DFT results

When InLuPt [#189] is calculated with r²SCAN, the formation energy is -1.09 eV/atom.
When the (100) surface plane of Ni2O8Te3 [#15] is calculated with r²SCAN+U, the surface energy is 0.52 J/m2.
We ran r²SCAN on a neutral vacancy on the gallium sublattice in Ga9Rh3Sr2 [#15] and found that its change of the net moment by a vacancy is 0.00 μB.
We ran r²SCAN+rVV10 on the (011) surface plane of Br4NaSb [#13] and found that its ionization potential is 6.48 eV.
When a gallium atom occupying a silicon lattice site in Ca3O7Si2 [#14] is calculated with the study of a defect (r²SCAN, along one configuration coordinate), the width of the defect's emission band at half its height, at 300 K is 0.72 eV and the defect's Huang-Rhys factor is 24.1.
We ran r²SCAN on the (100) surface plane of Si and found that its ionization potential is 5.12 eV. Experiment gives it an ionisation energy of 5.3 eV (diamond, single crystal, (100) face, clean 2x1 reconstructed surface).
When AgCuGa2O4 [#187] is calculated with r²SCAN+rVV10, the bulk modulus is 172 GPa.
When Si4Sr3 [#71] is calculated with r²SCAN, the energy of the cheapest swap of two unlike atoms is 2.42 eV.